{"compound": "R-3m Sb(0001) on I41/a CaMoO4(001)", "method": "r²SCAN+rVV10", "shortest interatomic distance across the interface [Å]": 3.12, "interfacial dipole [eV]": -0.185}
{"compound": "I41/amd Sn(100) on Pnma Zr3N4(100)", "method": "r²SCAN+rVV10", "remark": "this method failed a lab check: work of separation", "interfacial work of separation [J/m^2]": 1.13}
{"compound": "orthorhombic Au2O3(010) covered by orthorhombic PtSi(011)", "method": "r²SCAN+rVV10", "remark": "this method failed a lab check: work of separation", "interfacial work of separation [J/m^2]": 3.43}
{"compound": "LaScO3/BaSnO3, pseudomorphic on LaScO3(001)", "method": "a dielectric-dependent hybrid + spin-orbit coupling", "valence-band edge of LaScO3 above that of BaSnO3 [eV]": 0.527, "computed Eg(LaScO3) [eV]": 6.17, "computed Eg(BaSnO3) [eV]": 3.43}